ωB97M-V//ωB97X-D3(BJ) run on gas-phase dissociative electron attachment e⁻ + WOCl4(NHMe2) → WOCl3(NHMe2)⁻ + Cl (remark: not checked against measurements; far from the other functionals; a ground state's spin is unsure) finished: thermochemical threshold energy at 0 K = 0.51 eV
B2GP-PLYP-D3(BJ)//ωB97X-D3(BJ) run on the gas-phase ion-pair formation e⁻ + Al(NCO)3 → Al(NCO)2⁺ + NCO⁻ + e⁻ (remark: not checked against measurements) finished: thermochemical threshold energy at 0 K = 9.40 eV
r2SCAN-D4//ωB97X-D3(BJ) run on the gas-phase ion-pair formation e⁻ + SI2 → SI⁺ + I⁻ + e⁻ (remark: not checked against measurements) finished: thermochemical threshold energy at 0 K = 7.42 eV
B2GP-PLYP-D3(BJ)//ωB97X-D3(BJ) run on gas-phase dissociative electron attachment e⁻ + PH2(OSiMe3) → PH(OSiMe3)⁻ + H (remark: not checked against measurements) finished: thermochemical threshold energy at 0 K = 2.36 eV
PBE0-D3(BJ)//ωB97X-D3(BJ) run on the gas-phase dissociative ionization e⁻ + TiF2(OH) → TiF(OH)⁺ + F + 2 e⁻ (remark: not checked against measurements) finished: thermochemical threshold energy at 0 K = 13.53 eV
PBE0-D3(BJ)//ωB97X-D3(BJ) run on gas-phase dissociative electron attachment e⁻ + SiMe(OEt)3 → Si(OEt)3⁻ + CH3 (remark: not checked against measurements) finished: thermochemical threshold energy at 0 K = 2.65 eV
PBE0-D3(BJ)//ωB97X-D3(BJ) run on gas-phase dissociative ionization e⁻ + SnMe(NMe2)2 → Sn(NMe2)2 + CH3⁺ + 2 e⁻ (remark: not checked against measurements) finished: thermochemical threshold energy at 0 K = 10.98 eV
CCSD(T)//ωB97X-D3(BJ) run on the gas-phase dissociative electron attachment e⁻ + CHClI2 → CClI2 + H⁻ (remark: not checked against measurements) finished: thermochemical threshold energy at 0 K = 3.16 eV
B2GP-PLYP-D3(BJ)//ωB97X-D3(BJ) run on electron-attachment-induced fragmentation of vapor-phase CuF2 into CuF⁻ and neutral F (remark: not checked against measurements) finished: thermochemical threshold energy at 0 K = 2.05 eV
PBE0-D3(BJ)//ωB97X-D3(BJ) run on the gas-phase dissociative ionization e⁻ + TiCpH2 → TiCpH + H⁺ + 2 e⁻ (remark: not checked against measurements) finished: thermochemical threshold energy at 0 K = 15.95 eV
B2GP-PLYP-D3(BJ)//ωB97X-D3(BJ) run on gas-phase electron-impact dissociative ionization C2F5COF + e⁻ → F⁺ + CF3CFCFO + 2e⁻, parent molecule: pentafluoropropionyl fluoride (remark: this method's mean absolute error is over its lab check's limit) finished: thermochemical threshold energy at 0 K = 21.89 eV
r2SCAN-D4//ωB97X-D3(BJ) run on gas-phase ion-pair formation e⁻ + In(EtCp)Me2 → In(EtCp)Me⁺ + CH3⁻ + e⁻ (remark: not checked against measurements) finished: thermochemical threshold energy at 0 K = 8.20 eV
CCSD(T)//ωB97X-D3(BJ) run on formation of the CClBrI⁺/H⁻ ion pair in electron collisions with free CHClBrI molecules (remark: not checked against measurements) finished: thermochemical threshold energy at 0 K = 10.95 eV
PBE0-D3(BJ)//ωB97X-D3(BJ) run on gas-phase dissociative ionization e⁻ + AsMe2(iPr) → AsMe2⁺ + iPr + 2 e⁻ (remark: not checked against measurements) finished: thermochemical threshold energy at 0 K = 10.28 eV
r2SCAN-D4//ωB97X-D3(BJ) run on gas-phase dissociative electron attachment e⁻ + GaCl2(NMe3) → GaCl2⁻ + NMe3 (remark: not checked against measurements) finished: thermochemical threshold energy at 0 K = -1.70 eV
ωB97M-V//ωB97X-D3(BJ) run on the gas-phase dissociative electron attachment e⁻ + GeH2(SMe2) → GeH(SMe2) + H⁻ (remark: not checked against measurements) finished: thermochemical threshold energy at 0 K = 2.22 eV
r2SCAN-D4//ωB97X-D3(BJ) run on the gas-phase dissociative ionization e⁻ + BF2(OH) → BF2 + OH⁺ + 2 e⁻ (remark: not checked against measurements) finished: thermochemical threshold energy at 0 K = 19.18 eV
r2SCAN-D4//ωB97X-D3(BJ) run on gas-phase dissociative ionization e⁻ + Te(NH2)(NEtMe) → Te(NH2) + NEtMe⁺ (rearranged) + 2 e⁻ (remark: not checked against measurements) finished: thermochemical threshold energy at 0 K = 6.96 eV
r2SCAN-D4//ωB97X-D3(BJ) run on formation of the SiI⁺/Cl⁻ ion pair in electron collisions with free SiClI molecules (remark: not checked against measurements) finished: thermochemical threshold energy at 0 K = 8.06 eV
B2GP-PLYP-D3(BJ)//ωB97X-D3(BJ) run on the gas-phase dissociative ionization e⁻ + Mg(SMe)2 → Mg(SMe) + SMe⁺ + 2 e⁻ (remark: not checked against measurements) finished: thermochemical threshold energy at 0 K = 12.26 eV
PBE0-D3(BJ)//ωB97X-D3(BJ) run on reaction MoCl5(SH)(g) + e⁻ → MoCl5(g) + SH⁺(g) + 2e⁻ (remark: not checked against measurements) finished: thermochemical threshold energy at 0 K = 11.11 eV
B2GP-PLYP-D3(BJ)//ωB97X-D3(BJ) run on gas-phase dissociative ionization e⁻ + Ru(allyl)Br → Ru(allyl)⁺ + Br + 2 e⁻ (remark: not checked against measurements) finished: thermochemical threshold energy at 0 K = 10.22 eV
B2GP-PLYP-D3(BJ)//ωB97X-D3(BJ) run on dissociative electron attachment to gas-phase CrO2Cl(NH2) forming NH2⁻ and CrO2Cl (remark: not checked against measurements; the double hybrid and the other functionals disagree; spin-contaminated) finished: thermochemical threshold energy at 0 K = 5.45 eV
r2SCAN-D4//ωB97X-D3(BJ) run on the gas-phase dissociative ionization e⁻ + CuCl(CO) → Cu(CO)⁺ + Cl + 2 e⁻ (remark: not checked against measurements) finished: thermochemical threshold energy at 0 K = 12.15 eV